1. Pt4S3Se3Te2 (Pm), neutral V_Se (site 2 of 3), periodic cell with 24 atoms: r2SCAN+rVV10 average DOS within approximately ±0.4 eV of the Fermi level 0.282 states/eV per atom